Relaxed structures from a DFT study of C on Al's site in Ga7AlAs8 (F-43m)

They can include metastable forms and reference structures, such as a clean host or a free molecule. Learned potentials proposed many of the starting structures, and made any amorphous part.

A periodic cell (Al3As32CGa28, charge +1), relaxed in r2SCAN with forces of up to 0.14 eV/Å left:
64
Lattice="0 11.3396 0 -11.3396 0 0 0 0 11.3396" pbc="T T T"
Ga -8.505 2.831 0.008
Ga -2.826 8.51 0.006
As -1.411 1.42 1.412
As -7.073 1.454 1.45
As -4.245 4.253 1.405
As -7.083 7.09 1.404
As -1.446 7.078 1.447
As -9.916 9.924 1.41
As -4.258 9.89 1.447
As -9.88 4.263 1.451
Ga -8.502 0.013 2.828
Ga -11.322 2.834 2.83
Ga -0.005 8.51 2.825
Ga -2.827 11.332 2.826
Ga -5.621 2.892 2.885
Ga -2.89 5.634 2.889
Ga -8.444 5.717 2.888
Ga -5.702 8.447 2.888
As -4.25 1.406 4.248
As -1.406 4.255 4.246
As -9.934 7.087 4.248
As -7.081 9.931 4.246
As -9.888 1.446 4.261
As -1.447 9.889 4.256
As -6.889 4.447 4.447
As -4.453 6.884 4.454
Ga -2.888 2.892 5.619
Ga -8.445 8.448 5.616
Ga -5.668 0.001 5.667
Ga -8.451 2.885 5.702
Ga -11.337 5.668 5.668
C -5.677 5.66 5.676
Ga -2.889 8.448 5.702
Al 0.001 11.334 5.675
As -4.446 4.447 6.888
As -6.89 6.891 6.889
As -7.085 1.408 7.086
As -1.452 1.455 7.071
As -9.93 4.249 7.086
As -1.406 7.089 7.083
As -9.879 9.882 7.073
As -4.247 9.932 7.082
Ga -8.45 5.631 8.45
Ga -2.889 5.716 8.444
Ga -5.618 8.447 8.444
Ga -2.828 0.013 8.501
Ga -0.009 2.83 8.504
Ga -5.701 2.886 8.45
Ga -11.322 8.506 8.502
Ga -8.504 11.327 8.503
As -9.924 1.411 9.924
As -4.261 1.445 9.887
As -7.085 4.25 9.93
As -1.452 4.261 9.878
As -9.89 7.073 9.888
As -4.248 7.087 9.934
As -7.074 9.883 9.878
As -1.411 9.924 9.916
Ga -2.829 2.833 11.321
Ga -5.668 5.668 11.337
Al 0 5.659 11.338
Ga -8.503 8.506 11.32
Ga -11.338 11.337 11.337
Al -5.676 11.335 11.337

A periodic cell (Al3As32CGa28, charge -1), relaxed in r2SCAN with forces of up to 0.12 eV/Å left:
64
Lattice="0 11.3396 0 -11.3396 0 0 0 0 11.3396" pbc="T T T"
Ga -0.003 0.013 0.003
Ga -8.484 2.866 0.001
Al -0.005 5.665 0.004
Ga -8.524 8.519 0.007
Ga -2.844 8.501 0.009
Al -5.67 11.33 0.008
As -7.082 1.42 1.408
As -1.425 1.415 1.422
As -4.239 4.244 1.398
As -7.099 7.081 1.411
As -1.425 7.077 1.424
As -9.935 9.936 1.435
As -9.872 4.284 1.463
As -4.284 9.858 1.471
Ga -8.497 0.011 2.839
Ga -11.311 2.836 2.827
Ga -5.639 2.834 2.826
Ga -0.008 8.5 2.843
Ga -2.835 11.298 2.836
Ga -8.432 5.71 2.943
Ga -2.862 5.663 2.862
Ga -5.727 8.403 2.935
As -4.236 1.398 4.233
As -1.398 4.243 4.237
As -9.887 1.446 4.269
As -6.8 4.346 4.342
As -9.914 7.127 4.295
As -7.114 9.917 4.279
As -1.471 9.854 4.284
As -4.413 6.793 4.412
C -5.019 4.964 5.019
Ga -2.826 2.832 5.636
Ga -8.42 2.918 5.678
Ga -11.33 5.661 5.661
Ga -2.936 8.402 5.729
Ga -5.659 11.336 5.659
Al -0.011 11.33 5.668
Ga -8.48 8.5 5.786
As -4.342 4.345 6.799
As -6.971 7.029 6.969
As -7.086 1.415 7.085
As -1.409 1.42 7.082
As -9.892 4.291 7.099
As -1.41 7.08 7.098
As -4.281 9.917 7.116
As -9.941 9.952 7.116
Ga -5.678 2.916 8.419
Ga -2.945 5.712 8.43
Ga -8.524 0.04 8.523
Ga -2.839 0.01 8.497
Ga -0.001 2.866 8.484
Ga -8.453 5.794 8.453
Ga -5.787 8.498 8.479
Ga -0.009 8.52 8.522
As -4.268 1.446 9.887
As -9.939 1.462 9.94
As -7.098 4.29 9.891
As -1.464 4.285 9.869
As -9.935 7.095 9.933
As -4.296 7.128 9.914
As -1.434 9.936 9.935
As -7.118 9.951 9.939
Ga -2.829 2.838 11.31
Ga -5.663 5.662 11.329

A periodic cell (Al3As32CGa28, charge -3), relaxed in r2SCAN:
64
Lattice="0 11.3396 0 -11.3396 0 0 0 0 11.3396" pbc="T T T"
Ga -0.002 0.019 0.001
Al -0.004 5.652 0.005
Ga -8.531 8.504 0.027
Ga -2.863 8.507 0.028
As -7.085 1.416 1.378
As -1.433 1.4 1.433
As -9.897 4.269 1.412
As -4.238 4.251 1.391
As -7.14 7.056 1.419
As -1.422 7.079 1.422
As -9.942 9.939 1.438
As -4.302 9.862 1.482
Ga -8.503 0.02 2.838
Ga -11.32 2.837 2.816
Ga -5.655 2.831 2.816
Ga -2.872 5.662 2.87
Ga -5.759 8.367 2.935
Ga -0.028 8.508 2.861
Ga -2.863 11.287 2.863
Ga -8.495 5.627 2.961
As -4.24 1.421 4.239
As -1.394 4.25 4.239
As -9.872 1.475 4.27
As -6.771 4.38 4.31
As -9.915 7.145 4.283
As -7.116 9.925 4.27
As -1.482 9.862 4.301
As -4.41 6.787 4.408
C -5.024 4.965 5.019
Ga -2.82 2.831 5.656
Ga -8.382 2.954 5.66
Ga -11.337 5.687 5.668
Al -11.337 11.329 5.656
Ga -5.663 11.338 5.662
Ga -2.938 8.368 5.758
Ga -8.488 8.502 5.781
As -4.314 4.38 6.77
As -6.96 7.039 6.958
As -7.08 1.424 7.08
As -1.379 1.416 7.085
As -9.877 4.308 7.08
As -1.42 7.056 7.138
As -9.949 9.939 7.11
As -4.271 9.926 7.115
Ga -5.66 2.953 8.382
Ga -8.45 5.804 8.45
Ga -8.514 0.011 8.514
Ga -2.839 0.021 8.503
Ga -11.309 2.87 8.486
Ga -2.96 5.622 8.495
Ga -5.781 8.501 8.486
Ga -0.03 8.504 8.529
As -9.917 1.448 9.917
As -4.272 1.476 9.872
As -7.08 4.307 9.878
As -1.407 4.268 9.897
As -9.937 7.099 9.935
As -4.282 7.143 9.913
As -7.11 9.939 9.947
As -1.44 9.939 9.942
Ga -2.815 2.837 11.318
Ga -8.487 2.871 11.31
Ga -5.669 5.688 11.336
Al -5.657 11.328 11.335

A periodic cell (Al3As32CGa28, charge -3, atomic moments summing to 1.1 μB), relaxed in r2SCAN with forces of up to 0.21 eV/Å left:
64
Lattice="0 11.3396 0 -11.3396 0 0 0 0 11.3396" pbc="T T T"
Al -5.653 0.015 0.004
Al -11.325 5.687 0.004
Ga -5.661 5.679 0
Ga -2.842 8.498 0.044
As -7.11 1.401 1.399
As -1.436 1.405 1.4
As -9.938 4.23 1.399
As -4.263 4.233 1.415
As -7.107 7.077 1.415
As -9.935 9.904 1.4
As -1.458 7.05 1.461
As -4.29 9.882 1.461
Ga -0.025 2.817 2.829
Ga -5.773 2.865 2.839
Ga -8.475 5.566 2.839
Ga -0.016 8.488 2.831
Ga -8.522 11.315 2.829
Ga -2.851 11.323 2.831
Ga -2.954 5.651 2.955
Ga -5.689 8.386 2.955
As -9.936 1.404 4.23
As -4.281 1.43 4.204
As -1.427 4.236 4.249
As -9.91 7.059 4.204
As -7.104 9.912 4.249
As -6.95 4.39 4.31
As -1.423 9.916 4.262
As -4.462 6.878 4.62
Ga -8.451 2.889 5.532
Ga -5.665 0.001 5.657
Al 0 0 5.679
Ga -2.944 2.888 5.679
Ga 0.001 5.675 5.657
Ga -8.452 8.396 5.679
Ga -2.883 8.456 5.653
C -5.041 6.298 6.464
As -7.093 1.449 7.036
As -9.891 4.247 7.036
As -4.341 4.528 7.006
As -6.811 6.999 7.007
As -1.432 1.45 7.06
As -1.407 7.097 7.086
As -9.889 9.908 7.06
As -4.243 9.933 7.086
Ga -5.673 2.918 8.405
Ga -8.422 5.667 8.405
Ga -8.493 0.011 8.475
Ga -2.829 0.017 8.493
Ga -11.329 2.847 8.474
Ga -2.828 5.679 8.512
Ga -11.322 8.511 8.493
Ga -5.661 8.511 8.512
As -9.924 1.416 9.888
As -4.265 1.459 9.873
As -7.085 4.254 9.91
As -1.38 4.258 9.925
As -9.882 7.074 9.873
As -4.234 7.106 9.926
As -1.428 9.912 9.921
As -7.082 9.96 9.926
Ga -8.514 2.826 11.32
Ga -2.839 2.841 11.322
Ga -8.499 8.501 11.322
Ga -0.004 11.336 11.321

A periodic cell (Al3As32CGa28, charge -2, atomic moments summing to 0.6 μB), relaxed in r2SCAN with forces of up to 0.11 eV/Å left:
64
Lattice="0 11.3396 0 -11.3396 0 0 0 0 11.3396" pbc="T T T"
Ga -0.004 0.017 0.004
Al -0.006 5.655 0.004
Ga -8.526 8.509 0.016
Ga -2.853 8.508 0.018
Al -5.666 11.327 0.002
As -7.083 1.413 1.399
As -1.427 1.417 1.425
As -4.242 4.247 1.401
As -9.885 4.277 1.432
As -7.118 7.067 1.414
As -1.423 7.08 1.423
As -9.937 9.938 1.436
As -4.292 9.864 1.478
Ga -8.502 0.015 2.843
Ga -11.315 2.843 2.822
Ga -5.652 2.833 2.827
Ga -2.843 11.299 2.843
Ga -8.461 5.664 2.946
Ga -2.867 5.666 2.866
Ga -5.737 8.383 2.933
Ga -0.018 8.508 2.852
As -4.235 1.411 4.234
As -1.401 4.247 4.24
As -9.884 1.463 4.27
As -6.79 4.365 4.328
As -9.914 7.135 4.284
As -7.111 9.921 4.274
As -1.478 9.863 4.292
As -4.413 6.788 4.412
C -5.016 4.956 5.015
Ga -5.658 0 5.658
Ga -2.828 2.833 5.651
Ga -8.403 2.937 5.667
Ga -11.332 5.673 5.661
Ga -2.936 8.384 5.737
Al -0.003 11.328 5.665
Ga -8.485 8.501 5.779
As -4.328 4.365 6.79
As -6.967 7.036 6.966
As -7.081 1.423 7.081
As -1.4 1.413 7.083
As -9.89 4.295 7.089
As -1.414 7.068 7.115
As -9.943 9.944 7.115
As -4.274 9.922 7.111
Ga -5.667 2.936 8.402
Ga -8.518 0.027 8.516
Ga -2.844 0.016 8.502
Ga -11.331 2.863 8.485
Ga -2.947 5.664 8.459
Ga -8.452 5.793 8.452
Ga -5.779 8.5 8.484
Ga -0.018 8.51 8.525
As -9.93 1.453 9.929
As -4.272 1.463 9.885
As -7.089 4.294 9.89
As -1.433 4.277 9.883
As -9.936 7.095 9.933
As -4.284 7.135 9.913
As -7.117 9.943 9.941
As -1.437 9.939 9.937
Ga -2.824 2.845 11.314
Ga -8.487 2.863 11.331
Ga -5.662 5.674 11.332

A periodic cell (Al3As32CGa28, atomic moments summing to 0.5 μB), relaxed in r2SCAN with forces of up to 0.26 eV/Å left:
64
Lattice="0 11.3396 0 -11.3396 0 0 0 0 11.3396" pbc="T T T"
Al -0.005 5.656 0.004
Ga -2.835 8.499 0.005
Al -5.678 11.33 0.004
As -7.078 1.444 1.431
As -1.416 1.412 1.416
As -4.254 4.247 1.409
As -9.891 4.257 1.431
As -7.089 7.084 1.409
As -9.922 9.919 1.415
As -4.265 9.883 1.45
As -1.452 7.069 1.45
Ga -8.502 0.012 2.828
Ga -11.324 2.835 2.828
Ga -0.008 8.499 2.833
Ga -2.835 11.326 2.834
Ga -5.662 2.887 2.882
Ga -2.896 5.63 2.896
Ga -8.448 5.675 2.881
Ga -5.706 8.441 2.896
As -4.248 1.421 4.247
As -9.915 7.086 4.247
As -9.897 1.439 4.261
As -1.41 4.246 4.253
As -7.09 9.928 4.254
As -1.451 9.882 4.264
As -6.89 4.446 4.402
As -4.448 6.889 4.448
Ga -5.664 0.004 5.663
Ga -8.438 2.899 5.664
Ga -2.883 2.886 5.662
Ga -11.333 5.672 5.663
C -5.677 5.658 5.675
Ga -2.897 8.441 5.706
Ga -8.449 8.452 5.66
Al -0.005 11.33 5.677
As -4.402 4.446 6.89
As -6.89 6.933 6.889
As -7.078 1.425 7.078
As -1.431 1.444 7.078
As -9.912 4.258 7.078
As -1.409 7.083 7.089
As -9.89 9.905 7.078
As -4.254 9.928 7.089
Ga -5.665 2.899 8.438
Ga -8.438 5.672 8.437
Ga -2.882 5.674 8.448
Ga -5.662 8.453 8.447
Ga -8.498 0.002 8.497
Ga -2.828 0.012 8.502
Ga -11.336 2.838 8.497
Ga -11.323 8.507 8.501
As -9.918 1.419 9.917
As -4.261 1.439 9.896
As -7.079 4.259 9.912
As -1.432 4.257 9.89
As -9.897 7.074 9.897
As -4.25 7.087 9.912
As -7.079 9.904 9.89
As -1.415 9.919 9.921
Ga -11.335 0 11.334
Ga -8.497 2.838 11.335
Ga -2.828 2.834 11.324
Ga -5.664 5.673 11.332
Ga -8.502 8.508 11.322

A periodic cell (Al3As32CGa28, charge -1), relaxed in r2SCAN with forces of up to 0.11 eV/Å left:
64
Lattice="0 11.3396 0 -11.3396 0 0 0 0 11.3396" pbc="T T T"
Ga -8.49 2.829 0.011
As -1.387 1.443 1.381
As -7.04 1.458 1.439
As -9.857 4.275 1.443
As -4.208 4.284 1.414
As -7.034 7.109 1.404
As -1.37 7.105 1.366
As -9.875 9.934 1.38
As -4.205 9.94 1.359
Ga -8.462 0.002 2.821
Ga -2.795 0.011 2.789
Ga -11.316 2.851 2.822
Ga -2.838 5.788 2.832
Ga -11.294 8.512 2.79
Ga -5.527 8.476 2.822
Ga -5.619 2.927 2.902
Ga -8.383 5.698 2.899
As -9.903 1.413 4.233
As -4.23 1.403 4.227
As -1.417 4.287 4.204
As -9.904 7.083 4.232
As -7.021 9.904 4.199
As -1.367 9.939 4.201
As -4.324 6.994 4.317
As -6.972 4.345 4.542
Ga -2.829 8.472 5.522
Ga -2.903 2.927 5.614
Ga -8.375 8.414 5.609
Ga -8.505 2.817 5.688
Ga -11.331 5.661 5.652
Al -11.317 11.334 5.655
Ga -5.661 11.332 5.657
C -6.277 5.041 6.273
As -1.44 1.458 7.035
As -4.543 4.346 6.967
As -6.969 6.769 6.967
As -1.412 7.104 7.029
As -9.852 9.87 7.031
As -4.202 9.903 7.016
As -7.09 1.389 7.09
As -9.932 4.236 7.085
Ga -2.905 5.696 8.382
Ga -5.613 8.416 8.371
Ga -2.824 0.003 8.454
Ga -5.687 2.818 8.503
Ga -0.015 2.828 8.489
Ga -8.506 5.632 8.503
Ga -11.313 8.498 8.454
Ga -8.495 11.297 8.491
As -7.034 9.871 9.849
As -9.906 1.414 9.904
As -4.235 1.411 9.898
As -7.086 4.238 9.929
As -1.444 4.276 9.855
As -9.907 7.088 9.901
As -4.237 7.085 9.901
As -1.385 9.933 9.867
Ga -11.32 0 11.314
Ga -2.827 2.851 11.309
Al -11.316 5.654 11.314
Ga -5.654 5.662 11.328
Ga -8.462 8.501 11.306
Ga -2.793 8.512 11.288
Al -5.66 11.337 11.313

A periodic cell (Al3As32CGa28, charge -1, atomic moments summing to 1.1 μB), relaxed in r2SCAN with forces of up to 0.20 eV/Å left:
64
Lattice="0 11.3396 0 -11.3396 0 0 0 0 11.3396" pbc="T T T"
Ga -8.492 2.827 0.001
As -7.052 1.443 1.423
As -1.398 1.429 1.394
As -9.871 4.263 1.43
As -4.223 4.264 1.413
As -7.053 7.092 1.415
As -1.39 7.086 1.385
As -9.885 9.923 1.392
As -4.227 9.926 1.387
Ga -8.469 0 2.824
Ga -2.812 0.002 2.808
Ga -11.316 2.84 2.824
Ga -2.853 5.74 2.848
Ga -11.316 8.507 2.803
Ga -5.562 8.451 2.847
Ga -5.642 2.9 2.891
Ga -8.414 5.672 2.897
As -9.899 1.415 4.245
As -4.241 1.407 4.238
As -1.416 4.264 4.219
As -9.909 7.082 4.237
As -7.039 9.897 4.211
As -1.391 9.925 4.223
As -4.35 6.956 4.343
As -6.947 4.363 4.472
Ga -2.893 2.899 5.638
Ga -8.405 8.424 5.631
Ga -2.853 8.45 5.556
Ga -8.482 2.839 5.669
Ga -11.335 5.66 5.654
Al -11.321 11.327 5.662
Ga -5.662 11.324 5.657
C -5.966 5.345 5.962
As -4.474 4.363 6.942
As -6.943 6.842 6.939
As -1.427 1.443 7.049
As -1.419 7.092 7.046
As -9.864 9.882 7.046
As -4.217 9.896 7.033
As -7.083 1.398 7.082
As -9.92 4.244 7.08
Ga -2.9 5.673 8.408
Ga -5.637 8.424 8.4
Ga -5.669 2.84 8.479
Ga -0.003 2.826 8.489
Ga -8.478 5.661 8.475
Ga -11.318 8.496 8.463
Ga -8.496 11.31 8.492
Ga -2.827 11.337 8.462
As -9.91 1.41 9.908
As -4.245 1.413 9.894
As -7.082 4.244 9.917
As -1.434 4.263 9.866
As -9.903 7.08 9.896
As -4.241 7.081 9.905
As -7.049 9.882 9.861
As -1.397 9.923 9.884
Ga -2.828 2.841 11.311
Al -11.322 5.649 11.317
Ga -5.657 5.661 11.332
Ga -8.469 8.495 11.312
Ga -2.809 8.507 11.312
Ga -11.326 11.333 11.323
Al -5.665 11.328 11.316

A periodic cell (Al3As32CGa28, charge -2, atomic moments summing to 0.5 μB), relaxed in r2SCAN with forces of up to 0.24 eV/Å left:
64
Lattice="0 11.3396 0 -11.3396 0 0 0 0 11.3396" pbc="T T T"
Ga -8.486 2.833 -0.001
As -7.047 1.447 1.417
As -1.391 1.435 1.385
As -9.867 4.269 1.424
As -4.217 4.273 1.414
As -7.046 7.097 1.407
As -1.378 7.104 1.373
As -9.878 9.93 1.383
As -4.213 9.931 1.374
Ga -8.463 0.003 2.821
Ga -2.808 0.011 2.803
Ga -11.314 2.847 2.821
Ga -2.842 5.776 2.836
Ga -11.296 8.507 2.801
Ga -5.547 8.466 2.833
Ga -5.656 2.916 2.898
Ga -8.394 5.661 2.901
As -9.91 1.405 4.236
As -4.237 1.418 4.235
As -1.416 4.275 4.213
As -9.893 7.082 4.235
As -7.034 9.901 4.21
As -1.379 9.93 4.208
As -4.325 6.991 4.32
As -6.949 4.364 4.508
Ga -2.837 8.465 5.543
Ga -8.486 2.836 5.648
Ga -8.383 8.413 5.646
Ga -2.899 2.916 5.651
Ga -11.326 5.659 5.654
Al -11.324 11.324 5.657
Ga -5.663 11.334 5.66
C -6.238 5.073 6.235
As -4.509 4.364 6.945
As -6.947 6.8 6.942
As -1.419 1.446 7.042
As -1.412 7.096 7.043
As -9.859 9.889 7.037
As -4.214 9.899 7.03
As -7.085 1.412 7.083
As -9.91 4.244 7.08
Ga -2.905 5.661 8.392
Ga -5.653 8.413 8.379
Ga -2.824 0.003 8.458
Ga -5.65 2.838 8.482
Ga -0.003 2.833 8.482
Ga -8.484 5.678 8.481
Ga -11.311 8.5 8.457
Ga -8.49 11.312 8.484
As -9.898 1.422 9.894
As -4.239 1.404 9.905
As -7.083 4.243 9.907
As -1.426 4.269 9.863
As -9.915 7.086 9.909
As -4.241 7.083 9.89
As -7.041 9.889 9.854
As -1.388 9.93 9.874
Ga -11.314 0.003 11.309
Ga -2.826 2.848 11.308
Al -11.325 5.65 11.322
Ga -5.657 5.659 11.324
Ga -8.463 8.5 11.305
Ga -2.806 8.507 11.292
Al -5.663 11.326 11.319

A periodic cell (Al3As32CGa28, atomic moments summing to 0.6 μB), relaxed in r2SCAN with forces of up to 0.18 eV/Å left:
64
Lattice="0 11.3396 0 -11.3396 0 0 0 0 11.3396" pbc="T T T"
Ga -8.496 2.821 0.015
Ga -5.661 5.658 0
As -1.393 1.434 1.39
As -7.045 1.453 1.447
As -4.214 4.273 1.413
As -7.047 7.101 1.413
As -1.381 7.091 1.376
As -9.887 9.927 1.39
As -4.22 9.932 1.376
As -9.859 4.267 1.452
Ga -2.802 0.001 2.797
Ga -11.318 2.842 2.826
Ga -2.844 5.749 2.84
Ga -11.315 8.51 2.796
Ga -5.559 8.462 2.836
Ga -8.469 11.338 2.824
Ga -5.603 2.908 2.9
Ga -8.408 5.714 2.905
As -9.891 1.422 4.237
As -4.238 1.389 4.235
As -1.416 4.275 4.213
As -9.924 7.083 4.241
As -7.03 9.9 4.205
As -1.381 9.933 4.215
As -4.343 6.968 4.335
As -6.95 4.365 4.521
Ga -2.904 2.909 5.599
Ga -8.396 8.416 5.596
Ga -2.842 8.46 5.551
Ga -8.496 2.824 5.698
Ga 0 5.658 5.658
Al -11.314 11.336 5.657
Ga -5.663 11.321 5.659
C -5.974 5.341 5.97
As -4.524 4.366 6.946
As -6.952 6.789 6.949
As -1.45 1.454 7.041
As -1.416 7.101 7.039
As -9.858 9.859 7.041
As -4.208 9.898 7.024
As -7.091 1.38 7.088
As -9.938 4.231 7.082
Ga -2.906 5.715 8.402
Ga -5.596 8.415 8.392
Ga -5.703 2.825 8.491
Ga -0.018 2.82 8.494
Ga -8.497 5.612 8.493
Ga -11.321 8.496 8.468
Ga -8.499 11.291 8.497
Ga -2.828 11.338 8.463
As -9.911 1.406 9.909
As -4.24 1.423 9.885
As -7.085 4.234 9.935
As -1.455 4.268 9.856
As -9.894 7.081 9.888
As -4.243 7.08 9.921
As -7.043 9.858 9.854
As -1.395 9.928 9.882
Ga -2.829 2.841 11.313
Al -11.313 5.652 11.31
Ga -8.474 8.495 11.313
Ga -2.802 8.511 11.31
Ga -11.327 11.335 11.323
Al -5.66 11.338 11.308

A periodic cell (Al7As64CGa56, charge +1), relaxed in r2SCAN:
128
Lattice="-11.3396 0 11.3396 0 11.3396 11.3396 -11.3396 11.3396 0" pbc="T T T"
Ga -5.67 5.668 0.01
As -1.418 1.415 1.418
As -4.254 4.252 1.423
As -7.086 7.085 1.421
As -9.919 9.92 1.419
Ga -8.504 5.664 2.837
Ga -2.836 5.675 2.837
As -4.254 1.419 4.254
As -7.085 4.255 4.255
As -1.422 4.252 4.254
As -9.919 7.086 4.255
As -4.256 7.085 4.256
As -12.792 9.888 4.263
As -7.087 9.917 4.254
As -9.887 12.793 4.261
Ga -5.671 0.009 5.67
Ga -11.33 5.669 5.671
Al -5.67 5.67 5.67
Ga -0.01 5.669 5.67
Ga -8.505 8.503 5.676
Al -11.339 11.342 5.666
Ga -5.67 11.328 5.671
Ga -14.177 14.175 5.676
As -7.087 1.42 7.087
As -9.917 4.253 7.087
As -4.255 4.255 7.085
As -12.745 7.089 7.089
As -7.084 7.085 7.084
As -1.421 7.086 7.087
As -15.592 9.932 7.09
As -9.927 9.926 7.083
As -4.253 9.916 7.087
As -7.09 12.742 7.09
As -12.755 12.753 7.083
As -9.935 15.59 7.091
Ga -8.503 5.676 8.503
Ga -2.837 5.664 8.503
Ga -11.331 8.512 8.512
Ga -5.676 8.503 8.505
Ga -14.169 11.347 8.511
Ga -8.513 11.329 8.513
Ga -17.004 14.175 8.503
Ga -11.349 14.167 8.512
As -9.924 1.417 9.923
As -12.792 4.26 9.888
As -7.087 4.252 9.918
As -15.593 7.089 9.934
As -9.927 7.083 9.926
As -4.254 7.086 9.919
As -18.418 9.89 9.889
As -12.757 9.923 9.923
As -7.083 9.926 9.927
As -1.419 9.92 9.92
As -15.596 12.754 9.926
As -9.923 12.757 9.923
As -4.26 12.793 9.887
As -12.755 15.597 9.926
As -7.091 15.59 9.935
As -9.888 18.417 9.889
Al -11.341 5.666 11.34
Ga -5.671 5.669 11.329
Ga -14.169 8.511 11.348
Ga -8.512 8.511 11.332
Al -17.013 11.343 11.341
Ga -11.338 11.338 11.339
Al -5.667 11.343 11.338
Ga -19.841 14.179 11.346
Ga -14.167 14.167 11.331
Ga -8.512 14.167 11.35
Al -11.341 17.014 11.341
Ga -14.181 19.84 11.347
Ga -11.339 22.675 11.34
As -7.089 7.088 12.745
As -15.591 15.589 12.745
As -9.889 4.26 12.791
As -12.754 7.083 12.753
As -15.596 9.926 12.754
As -9.923 9.923 12.758
As -4.263 9.889 12.791
As -18.421 12.793 12.792
As -12.755 12.754 12.755
As -7.084 12.753 12.755
As -9.926 15.597 12.755
As -12.792 18.42 12.793
Ga -17.004 8.503 14.175
Ga -11.347 8.51 14.168
Ga -19.839 11.347 14.181
Ga -14.167 11.331 14.167
Ga -8.511 11.347 14.169
Ga -22.672 14.179 14.179
Ga -16.968 14.224 14.227
Ga -11.331 14.167 14.166
Ga -5.676 14.175 14.177
Ga -19.794 17.049 14.225
Ga -14.225 16.967 14.225
Ga -17.05 19.792 14.226
Ga -11.347 19.84 14.181
Ga -14.18 22.67 14.18
As -9.934 7.088 15.592
As -12.754 9.925 15.595
As -7.089 9.932 15.592
As -15.591 12.743 15.591
As -9.926 12.754 15.596
As -12.745 15.59 15.59
As -18.236 15.783 15.783
As -15.784 18.233 15.783
Ga -14.175 8.502 17.004
Al -11.343 11.343 17.012
Ga -14.227 14.225 16.968
Ga -8.503 14.175 17.004
C -17.01 17.006 17.009
Ga -19.794 19.792 16.971
Ga -14.226 19.792 17.05
Ga -19.792 14.226 17.053
As -15.782 15.783 18.236
As -18.234 18.233 18.233
As -9.89 9.89 18.417
As -12.793 12.793 18.42
Ga -14.181 11.346 19.839
Ga -17.052 14.226 19.792
Ga -11.346 14.179 19.84
Ga -19.793 16.968 19.792
Ga -14.225 17.05 19.794
Ga -22.67 19.839 19.839
Ga -16.972 19.792 19.794
Ga -19.84 22.671 19.84
Ga -14.179 14.179 22.673
Ga -19.838 19.838 22.671

A periodic cell (Al7As64CGa56, charge -1), relaxed in r2SCAN:
128
Lattice="-11.3396 0 11.3396 0 11.3396 11.3396 -11.3396 11.3396 0" pbc="T T T"
As -1.39 1.455 1.391
As -4.253 4.255 1.413
As -7.084 7.086 1.414
As -9.882 9.949 1.392
Ga -2.803 0.024 2.805
Ga -11.315 8.535 2.804
Ga -5.667 8.505 2.835
As -4.245 1.412 4.245
As -7.083 4.257 4.246
As -9.931 7.094 4.245
As -12.724 9.954 4.22
As -9.916 12.765 4.246
As -1.412 4.255 4.256
As -4.253 7.083 4.255
As -7.085 9.925 4.254
Ga -8.5 2.836 5.665
Al -5.668 5.668 5.671
Ga -8.51 8.504 5.668
Al -11.329 11.347 5.66
Ga -5.68 11.346 5.682
Ga -14.17 14.167 5.668
Ga -8.506 14.168 5.699
Ga -11.328 16.997 5.683
As -12.786 7.12 7.039
As -15.559 9.888 7.041
As -7.072 1.415 7.074
As -9.919 4.263 7.075
As -4.244 4.256 7.083
As -7.082 7.09 7.083
As -1.412 7.085 7.085
As -9.935 9.914 7.087
As -4.253 9.924 7.087
As -12.761 12.741 7.088
As -7.11 12.732 7.113
As -9.943 15.566 7.113
Ga -5.664 2.837 8.501
Ga -8.502 5.674 8.504
Ga -11.356 8.485 8.494
Ga -5.666 8.504 8.512
Ga -14.193 11.32 8.494
Ga -8.518 11.312 8.52
Ga -11.362 14.158 8.521
Ga -5.697 14.169 8.509
Ga -14.172 17.012 8.511
Ga -8.506 16.979 8.508
As -9.905 1.438 9.906
As -12.798 4.289 9.863
As -7.073 4.264 9.922
As -15.594 7.083 9.921
As -9.925 7.084 9.927
As -4.243 7.094 9.932
As -18.393 9.886 9.864
As -12.762 9.915 9.919
As -7.086 9.914 9.938
As -1.391 9.949 9.883
As -9.933 12.741 9.936
As -15.595 12.754 9.925
As -4.244 12.762 9.918
As -12.763 15.592 9.936
As -7.111 15.566 9.944
As -9.913 18.433 9.912
Ga -11.319 0.019 11.32
Ga -14.165 2.857 11.314
Al -11.336 5.659 11.335
Ga -19.822 8.512 11.313
Ga -14.178 8.5 11.34
Ga -2.802 8.535 11.316
Al -17.018 11.344 11.338
Al -5.659 11.347 11.332
Al -11.327 17.019 11.328
Ga -5.682 16.998 11.33
Ga -8.492 8.484 11.359
Ga -11.348 11.326 11.351
Ga -19.83 14.192 11.352
Ga -14.191 14.184 11.358
Ga -8.519 14.158 11.364
Ga -17.001 17.016 11.361
As -4.218 9.953 12.726
As -12.721 18.457 12.722
As -9.864 4.288 12.797
As -12.751 7.081 12.752
As -7.038 7.119 12.789
As -15.597 9.925 12.754
As -9.917 9.914 12.764
As -7.086 12.742 12.762
As -18.39 12.82 12.797
As -12.762 12.757 12.763
As -15.557 15.64 12.787
As -9.935 15.592 12.764
Ga -11.314 2.857 14.167
Ga -14.171 5.669 14.173
Ga -11.338 8.499 14.179
Ga -14.178 11.338 14.179
Ga -8.492 11.32 14.194
Ga -19.821 11.368 14.168
Ga -11.356 14.183 14.192
Ga -5.667 14.169 14.172
Ga -8.51 17.012 14.173
Ga -14.195 17.16 14.197
Ga -16.859 19.819 14.199
Ga -16.975 14.287 14.269
Ga -19.734 17.039 14.268
As -9.92 7.083 15.596
As -12.752 9.925 15.597
As -7.039 9.888 15.561
As -15.594 12.758 15.596
As -9.924 12.753 15.596
As -12.785 15.64 15.557
As -15.69 18.325 15.692
As -18.323 15.7 15.9
Ga -14.197 19.819 16.861
Ga -14.172 8.505 17.009
Al -11.338 11.345 17.019
Ga -14.266 14.288 16.975
Ga -11.359 17.015 17.004
Ga -19.736 19.753 16.982
Ga -16.999 22.657 17.001
C -17.657 16.366 17.658
As -15.897 15.698 18.325
As -18.319 18.122 18.32
As -9.863 9.887 18.394
As -12.797 12.821 18.391
Ga -14.267 17.041 19.734
Ga -16.98 19.752 19.737
Ga -11.312 8.512 19.822
Ga -14.166 11.367 19.822
Ga -11.352 14.192 19.831
Ga -19.83 22.671 19.831
